Calculated properties

Compound & Theory & Remark & Electron barrier [eV] & Hole barrier [eV] \\
\hline
Cd(0001) [P6$_3$/mmc]/Sr$_2$PdO$_3$(001) [Immm] contact & r2SCAN+rVV10 with HSE06 band edges & this method failed a lab check: a barrier's change between two metals on one substrate & 0.49 & 1.54 \\
ZrB12 on CdS(000-1) & r2SCAN with HSE06 band edges & this method failed its lab check & -0.11 & 2.28 \\